Crystal; Space group; System; Functional; Remark; Result
homogeneous gas-phase silylation step Ir(CH2CHCH2)(CO)3 + SiH4 → Ir(SiH3)(CO)3 + CH3CHCH2; -; -; r2SCAN-D4//ωB97X-D3(BJ); not checked against measurements; heat of reaction ΔH at 298 K -20.4 kJ/mol
Sn-doped 4H-SiC (P6₃mc, 0.781% of Si sites substituted, 3.8×10²⁰ cm⁻³); -; periodic supercell, dopant charge state q = 0, h site next to 4 C, undoped r2SCAN cell parameters, site point group 3m, SOC not included; LAK on r2SCAN geometries; "the same calculation in HSE06 missed its lab check; another form is close in energy, and other methods may prefer it"; calculated doping-induced band gap change between the host-like band edges -0.003 eV
gaseous GeEt; -; -; ωB97M-V//PBE0-D3(BJ); -; ground-state spin multiplicity, M = 2S + 1 2
low-density amorphous InGaZnO4 (5.24 g/cm³); -; "O atom (bonded to 1 In and 2 Zn; to 2 In and 2 Zn without the defect; 3.22 Å from the defect) at an O vacancy (charge 0; the missing O was bonded to 3 In and 1 Zn; nearest metals In at 1.5 Å, In at 2.0 Å, Zn at 2.8 Å, In at 2.8 Å and In at 3.3 Å)"; DFT (r2SCAN); "not checked against measurements; a learned potential made the glass; with the core hole its sign may differ"; "initial-state oxygen 1s core-electron binding energy minus its mean value in the film without defects -0.42 eV; initial-state O 1s core-level shift (CLS) from the same atom's binding energy in the pristine structure -0.21 eV"
orthorhombic In4PdCa; Cmcm; structure optimized with r2SCAN, axes chosen so that b > c > a; HSE06 + Boltzmann transport with a constant relaxation time; the same calculation in r2SCAN missed its lab check on Hall coefficients for a constant mean free path; "ordinary low-field Hall coefficient R_H for B ∥ a at 295 K (negative for electrons) 0.136 ×10⁻¹⁰ m³/C; ordinary Hall coefficient R_0 at 295 K in a weak field parallel to b (negative for electron-like carriers) -0.189 ×10⁻¹⁰ m³/C; low-field ordinary R_H (295 K, H ∥ c) 2.40 ×10⁻¹⁰ m³/C; ordinary R_H at 295 K (low-field limit, directional average, negative if electron-like) 0.783 ×10⁻¹⁰ m³/C"
α-AlF3(01-12) at the hexacoordinated surface site; -; ligand transfer F* + Al(CH3)3 → CH3* + AlF(CH3)2, which hands CH3 to a top Al atom (originally bonded to 6 F), surface unit cell of 1.92 nm²; r2SCAN+rVV10; "this method missed its lab check on barriers; a higher saddle may lie on the way; a lower path may exist; much of the barrier may be the way back from a partly reacted state; the saddle may be that of another motion"; "reaction barrier with respect to the adsorbed reactant 1.71 eV; saddle-point energy relative to the separated reactants -0.23 eV; reverse barrier from the adsorbed products 1.82 eV; overall energy barrier, desorption included (largest energy rise from any state to any later state) 2.04 eV"
gas-phase dissociation IrCp(PH3)⁺ → IrCp + PH3⁺; -; -; ωB97M-V//ωB97X-D3(BJ); not checked against measurements; dissociation energy D_0 5.98 eV
CH2OH adsorbate on the silicon-terminated (112) face of tetragonal-phase MoSi2; -; -; r2SCAN+rVV10//rev-vdW-DF2; the same calculation in rev-vdW-DF2 missed its lab check; formation energy relative to CH4(g), H2O(g) and H2(g) 0.68 eV